Simulation summary

Calculations on RbScTe2 [I4/mcm, No. 140] with HSE yield a computed band gap of 2.19 eV.